Calculated properties

- Zn at the coherent interface of Ir(111) with Ru(0001), one solute atom per 0.77 nm², matched at 1:1 surface cells, rotated by 0°, Ru strained by 0.5% and 0.5%: r²SCAN (remark: not checked against measurements; an idealized interface, with no sites tried inside the Ru) segregation energy at the preferred site with respect to the substitutional position in bulk Ir (negative = exothermic) -0.01 eV
- In at the Σ5 (210)[001] symmetric tilt grain boundary in fcc Ir, one solute atom per 0.83 nm²: r²SCAN (remark: this method missed its lab check) segregation energy at the preferred site with respect to the substitutional position in bulk Ir (negative = exothermic) -1.13 eV
- Ru at the coincidence heterointerface of Ir(111) on Si-terminated 3C-SiC(111), one solute atom per 0.77 nm², matched at 4:3 surface cells, rotated by 30°, SiC strained by 1.9% and 1.9%: RPBE (remark: not checked against measurements; an idealized interface, with no sites tried inside the SiC) segregation energy at the preferred site with respect to the substitutional position in bulk Ir (negative = exothermic) 0.00 eV
- P at the coincidence interface of Ir(111) with TiN(001), one solute atom per 1.02 nm², matched at 16:11 surface cells, rotated by 4.3°, TiN strained by 3.6% and 0.3%: GGA-PBEsol (remark: not checked against measurements; an idealized interface, with no sites tried inside the TiN) segregation energy at the preferred site with respect to the substitutional position in bulk Ir (negative = exothermic) -1.38 eV